RPBE predicts that ScAl₃ in Pm3̄m, #221 (L12 structure, under a constant hydrostatic pressure of 4 GPa, in tension along [100], other stresses relaxed, stress and strain counted from the hydrostatic state) (remark: past the first instability in r2SCAN) has a Cauchy stress at 45% tensile strain of 19.6 GPa and a Cauchy stress at 47.5% tensile strain of 19.5 GPa. HSE06-D3(BJ)//r2SCAN+rVV10 with a ωB97M-V cluster correction gives the reaction O-H* + AsCl3 → O-AsCl2* + HCl (first ligand exchange) on hydroxylated α-cristobalite SiO₂(101) (single silanols, 4.9 OH/nm²) (1.63 nm² cell) (remark: r2SCAN+rVV10 missed its lab check on barriers) an E(TS) − E(adsorbed reactants) of 0.99 eV, an ETS relative to the separated reactants of 0.36 eV, a reverse activation barrier Ea,r with respect to the adsorbed products of 0.65 eV and an overall Ea (max. rise from any state to a later state, incl. desorption) of 0.99 eV. r2SCAN ΔSCF predicts that a Zn atom (neighbours O at 1.91, 1.97 and 2.03 Å; H at 1.66 Å; nearest metal Zn at 2.83 Å; 1.66 Å from the defect) at an O vacancy holding one H (charge +1; as H on metal; the missing O was bonded to 4 Zn; nearest metals Zn at 1.7 Å, Zn at 1.9 Å, Zn at 2.1 Å, Zn at 2.4 Å and Zn at 3.4 Å) in a-GaZnO (Ga:Zn = 1:2) (remark: not checked against measurements; a learned potential made the glass; without the cell's charged background, about 0.2 eV higher per unit of positive charge) has a Zn 2p chemical shift in binding energy, referenced to the average of all Zn sites in the defect-free film of 0.52 eV. optB88-vdW on rev-vdW-DF2 geometries predicts that an ordered monolayer of the thiol C2H6S (R-SH → RS* + ½ H2, R = ethyl) on bare Rh(111) (4.6 molecules per nm², 2 per cell) (remark: not checked against measurements; noisy by about 0.05 eV) has a substrate work function before coating of 5.47 eV. LDA + Landauer transport predicts that Mn substituting for Si at the (131) twin boundary in C54 TiSi₂ (1.37 solute atoms per nm², with a the shortest axis and c the longest) (remark: the same calculation in r2SCAN missed its lab check on pure metals' clean boundaries; what a magnetic solute adds depends strongly on the functional; may not be converged) has a solute contribution to the specific grain boundary resistance of -0.030 fΩ m², an area-normalized resistance of 1.91 fΩ m², a mean electron reflection probability of 54.2 % and an area-normalised Landauer conductance, G/A of 0.2845 ×10¹⁵ S/m². r2SCAN on r2SCAN+rVV10 geometries gives one He atom in Si₄₄O₆₆ model of amorphous SiOₓ with x = 1.5 (at one cell's lowest site, centred 3.1 Å from the nearest atom of the undisturbed glass, closest contact He to O 3.11 Å) (remark: not checked against measurements; the glass is a bond-switching model) an incorporation energy E_inc (free-gas reference, negative means bound) of -0.01 eV. harmonic transition-state theory on r2SCAN+rVV10//rev-vdW-DF2 predicts that SiBrI(ads) → SiI(ads) + Br(ads) on HfSi(210) (Si termination, b < c < a setting) (remark: the same calculation in rev-vdW-DF2 missed its lab check on barriers) has a decadic logarithm of the forward rate coefficient in s⁻¹ at 200 °C of 11.1, a decadic logarithm of the forward rate coefficient in s⁻¹ at 300 °C of 11.4, a decadic logarithm of the forward rate coefficient in s⁻¹ at 400 °C of 11.6 and a log10 kb (s⁻¹ per site, unit coverages) at 300 °C of 9.5. r2SCAN gives a Pt-on-Ti substitution (Pt_Ti) in rutile TiO₂ in P4₂/mnm, #136 (net spin 2 μB at charge +2 and 1 μB at charge +1) (remark: the spin is unsure; depends on the cell's size) a mass-weighted lattice relaxation ΔQ between the +2 and +1 charge states of 1.35 amu^½ Å and a peak atomic displacement for the +2/+1 charge-state pair of 0.06 Å. r2SCAN+rVV10 predicts that the reaction Fe* + TMEDA(g) → Fe(TMEDA)* (TMEDA = tetramethylethylenediamine) at a top Fe atom (originally bonded to 5 Cl) on (101̄4) FeCl₂ (1.50 nm² cell) (remark: not checked against measurements) has a ligand-uptake reaction energy of -1.61 eV. r2SCAN molecular dynamics gives a primary O recoil in ZnGaInO₄ (layered, Ga/Zn-ordered structure, axes b < a < c, bonded to 2 Ga and 2 Zn, 182-atom cell at 0 K, kicked about 3° off [010], 33° from pointing at a bonded neighbour, on a line that passes 0.2 Å from the O atom 3.3 Å ahead, one trajectory after a recoil of 17.2 eV) (remark: may be off, as a trajectory didn't conserve energy well; may depend on the k-points and the cell's size) a PE at 314.51 fs, referenced to the perfect lattice of 9.57 eV and a PE at 468.26 fs, referenced to the perfect lattice of 9.05 eV. r2SCAN+rVV10 gives the reaction Y-O + NH3 → Y-NH2 + H-O of one molecule with one Y-O bond in amorphous Y2O3 (at one 2.21 Å bond picked as typical, with the attacked Y bonded to 6 O, and the leaving O to 4 Y at angles of 94°, 106° and 132° to the bond) (remark: barely checked against measurements; a learned potential made the glass; other bonds change too; probably about 0.2 eV too low, to judge by coupled cluster on molecules; the search is unsure in glasses with a metal; the highest of 2 saddles; the attacked bond doesn't fully break; includes a lasting rearrangement of the glass) a transition-state energy relative to the gas-phase molecule and pristine glass of 1.89 eV. rev-vdW-DF2 predicts that the reaction Cu(hfac)(vtms)* → Cu(vtms)* + hfac* on Al-terminated θ-CuAl2(001) precovered with 5.5 C2H5 per nm² (1.83 nm² cell, hfac: hexafluoroacetylacetonate, vtms: vinyltrimethylsilane, SiC5H12) (remark: this method missed its lab check on clean surfaces' barriers; the surface itself rearranges; the layer rearranges into a higher form than its reference, and a lower one may exist; no saddle was found on the path; it binds differently on the clean surface) has an adsorbate-induced change in the proposed pathway's maximum energy with respect to the clean surface (gas reference) of 3.55 eV. r2SCAN+rVV10 on rev-vdW-DF2 geometries predicts that an ordered monolayer of the thiol C8H18S (R-SH → RS* + ½ H2, R = octyl) on bare (110) surface of RuAl (5.32 molecules per nm², 2 per cell) (remark: this kind of calculation missed its lab check; r2SCAN+rVV10's magnetism here may be an artefact; such changes were mostly too negative) has a change in work function after coating (Δφ) of -1.43 eV. HISS predicts that H_i in amorphous In₂O₃ (mean over sites) (remark: a learned potential made the glass; not checked against measurements; in r2SCAN it would probably ionise first at some sites; a larger cell would probably lower r2SCAN's barrier at some sites) has a min. hopping barrier (single hop), H moving among metals, charge state -1 of 0.74 eV. LAK with a full core hole on r2SCAN geometries gives an O atom (neighbours Ga at 1.85 Å (which has 4 O), Ga at 1.88 Å (4 O), Ga at 1.92 Å (5 O)) in am-Ga₂O₃ (defect-free, quenched sample 8, 1 eV broadening, energy scale calibrated to ZnO's measured peak) (remark: such values missed their lab check; a learned potential made the glass) a leading-edge position of the O K-edge XAS at σ_abs = 0.25 Mb of 533.12 eV, an O K-edge XAS intensity-weighted average energy (IWAE, 528–548 eV) of 538.71 eV, a position of the 1st of 4 absorption peaks at the O K edge of 535.1 eV, an O K-edge photoabsorption peak location (no. 2 of 4) of 536.3 eV, a hν at O K-edge XAS peak 3 of 4 of 538.0 eV and an energy position of peak 4 of 4 in the O K-edge X-ray absorption near-edge structure of 546.9 eV. PBEsol on r2SCAN geometries predicts that vacancy-mediated migration of Hf in IrSi in Pnma, #62 (on Ir's site, paired with a vacancy of Ir, axes b < a < c, rich limits set by the pure elements or spontaneous vacancies, ignoring other compounds) (remark: the same calculation in r2SCAN missed its lab check; diffusion in real samples may be far faster) has a Q with thermal equilibrium vacancies (Ir-rich limit) of 4.47 eV and a Q with thermal equilibrium vacancies (Si-rich limit) of 3.01 eV. HSE06 gives a regular As-As bond with added 2 H near the interface of Al₂O₃ on As-terminated In₀.₅Ga₀.₅As(001) (1.2 Å into the In0.5Ga0.5As from interface 2, the lower As-terminated (001) face of In0.5Ga0.5As against Al2O3) (remark: one site in one model; a lower state of another sort isn't counted; not checked against measurements) a −ΔE for the capture of 2 free H atoms, with q = 0 before and after capture of 5.01 eV, an energy gained on binding 2 isolated hydrogen atoms, Fermi level at the VBM of In₀.₅Ga₀.₅As of 5.01 eV, an energy released on binding 2 free H atoms, EF at mid-gap of In₀.₅Ga₀.₅As of 5.01 eV and an energy gained on binding 2 isolated hydrogen atoms, Fermi level at the CBM of In₀.₅Ga₀.₅As of 5.01 eV. HSE06 on r2SCAN geometries predicts that an O atom (bonded to 1 In and 2 Ga; 3.19 Å from the defect) at interstitial H (charge -1; as a hydroxyl; nearest metals Ga at 2.5 Å, In at 2.7 Å, Ga at 2.8 Å, Ga at 3.0 Å and In at 3.1 Å) in a-InGaO (In:Ga = 1:2) (remark: such values missed their lab check; a learned potential made the glass; metals trap two of the electrons, and in HSE06 such forms are almost never as stable as charge +1) has a ¹⁷O quadrupole coupling C_Q (eQV_zz/h) of 4.87 MHz. RPBE//r2SCAN+rVV10 predicts that the ligand transfer F* + SiCl3(CH3) → Cl* + SiFCl2(CH3), which hands Cl to a top Zr atom (originally bonded to 5 F and 3 O) on m-ZrO₂(1̄11) fluorinated to 18.0 F per nm² (1.33 nm² cell) (remark: r2SCAN+rVV10 missed its lab check on barriers; a higher saddle may lie on the way; the starting site has a lower form; the surface is metastable, as it has a lower form) has a forward activation barrier starting from the adsorbed reactant of 1.90 eV, a TS energy relative to separated reactants of 2.23 eV, a reverse barrier height referenced to the adsorbed products of 0.73 eV and an overall activation barrier including product desorption (maximum energy increase from any state to a subsequent one) of 2.23 eV. HISS gives an O vacancy with added H near the interface of amorphous HfO2 on amorphous Al2O3 (1.9 Å into the amorphous HfO2 from interface 1) (remark: one site in one model; the same calculation in HSE06 missed its lab check) an Et − Ev (+1/-1), a-HfO₂ of 4.95 eV. RPBE on r2SCAN+rVV10 geometries predicts that free-standing monolayer 1T-PtSe₂ with one Pt vacancy and one adsorbed Cu atom (remark: not checked against measurements; may not be converged; a trap on the path costs more to leave; from below, a trap on the path costs more to leave; leaving the opening costs more) has a bottom-to-top penetration barrier (Eb) from the as-landed adsorbed state of 0.90 eV. HSE06 ΔSCF gives an O atom (bonded to 2 Si at 1.61 to 1.63 Å with an angle of 149°; 3.4 Å from the defect's centre; 1.4 Å into the amorphous SiO2 from the interface) at an O vacancy (charge 0; 4.6 Å into the amorphous SiO2 from the interface) in a stack of monoclinic HfO₂(001)/amorphous SiO₂ stack (remark: atoms' shifts narrowly missed their lab check; one small model of the interface) an O 1s core-level shift relative to the same atom in the defect-free structure of 0.02 eV. r2SCAN+rVV10 predicts that one H2O molecule in GeSe₂ in non-crystalline form (at one cell's lowest site, centred 2.98 Å from the nearest atom of the undisturbed glass, closest contact H to Se 2.59 Å, at rest) (remark: a learned potential made the glass) has a 7th highest harmonic frequency of the guest (host atoms fixed) of 160 cm-1, a 8th highest harmonic frequency of the guest (host atoms fixed) of 90 cm-1 and a 9th highest harmonic frequency of the guest (host atoms fixed) of 70 cm-1. PBEsol on HSE06 geometries gives the Ca-S pair (Ca_Hf–S_O) in monoclinic HfO₂ (charge +1, spin 1/2, on the O site with 3 Hf at a mean 2.08 Å, about C1 symmetry, nucleus: O with 3 Hf at 2.07 to 2.27 Å and 1 Ca at 2.33 Å, 3.27 Å from the atom with the most spin) (remark: this charge is never the stable one) an a_iso(¹⁷O) of -2.70 MHz, an axial component of the ¹⁷O hyperfine tensor, (A∥ − A_iso)/2 of -2.79 MHz, a ¹⁷O NQCC of 1.57 MHz and a site spin magnetisation (Voronoi-cell integration) of 0.020 electrons. HSE06 gives polar orthorhombic (Pca21) HfO2 with Ho on 6.25% of the cation sites and compensating vacancies on 1.56% of the O sites (stress-free, one quasi-random Hf30Ho2O63 cell, single domain, axis 1 the long one and 3 along the polarization as counted from fluorite) (remark: not checked against measurements) an elastic stiffness constant C11 of 359 GPa, an elastic stiffness constant C22 of 402 GPa, an elastic stiffness constant C33 of 400 GPa, an elastic stiffness constant C23 of 130 GPa, an elastic stiffness constant C13 of 106 GPa and an elastic stiffness constant C12 of 140 GPa. r2SCAN on HSE06 geometries predicts that the N-vacancy pair (N_O–Vac_Mg) in periclase (MgO) (charge 0, spin 1/2, about Cs symmetry, nucleus: N with 1 O at 1.42 Å and 3 Mg at 2.10 to 2.21 Å, part of the defect and with the most spin) (remark: this charge is never the stable one) has a CQ(¹⁴N) of -8.20 MHz and a site spin magnetisation (Voronoi-cell integration) of 0.686 electrons. r2SCAN gives TaSi2 in P6222 (C40 structure, in tension along [0001], other stresses relaxed) a Cauchy stress at 15% tensile strain of 35.9 GPa. PBEsol ΔSCF on r2SCAN+rVV10 geometries gives an F atom (bonded to C; F-C 1.37 Å; one of 4 alike) of intact adsorbed hexafluorobutadiene on clean (110) surface of GaAs (coverage 0.74 per nm²) (remark: not checked against measurements) a core-level F 1s binding-energy shift relative to F bonded to C in gaseous C₄F₆, a mean over 4 such atoms of -2.64 eV. B3LYP-D4/C-PCM with no outer waters predicts that aqueous [Zr(C8H4O4)(OH)2(H2O)3] (capped octahedral, singlet, ligand bound by 2 carboxyl O; ligand, in any protonation state: phthalate) has a bond distance d(O–H) for the H with the most positive atomic charge of 0.972 Å, a ZPE correction of 544.8 kJ/mol and a coordination number of Zr of 7. harmonic transition-state theory on rev-vdW-DF2 predicts that the reaction Ta(HN(CH3)2)(N(CH3)2)4(NH)* → Ta(N(CH3)2)4(NH)* + HN(CH3)2* on N-terminated ε-TaN(10-11) (remark: this method missed its lab check on barriers) has a decadic logarithm of the forward rate coefficient in s⁻¹ at 200 °C of 12.3, a decadic logarithm of the forward rate coefficient in s⁻¹ at 300 °C of 12.6, a decadic logarithm of the forward rate coefficient in s⁻¹ at 400 °C of 12.8 and a log10 kb (s⁻¹ per site, unit coverages) at 300 °C of -15.8. HSE06 predicts that the H interstitial near the interfaces of a HfO₂/SiO₂/Si(001) gate stack (2.8 Å into the amorphous SiO2 from interface 3, the second interface of SiO2 with HfO2, bonded to 1 O at charge +1, bonded to 1 Hf at charge -1) (remark: one site in one model; shallow levels aren't counted) has a ground-state charge state in the p-type limit (EF at the Si VBM) of 1 e and a q(EF = EC), Si of -1 e. optB88-vdW//rev-vdW-DF2 gives the loss of one N atom from adsorbed N₂O to the Mo(110) surface, leaving NO* and N*, at a CH₂CHCH₂ precoverage of 2.7 per nm² (1.12 nm² cell) (remark: the same calculation in rev-vdW-DF2 missed its lab check on clean surfaces' barriers; an adsorbed state may be short-lived; it may split as it lands) a forward activation barrier from the adsorbed reactant of 0.52 eV.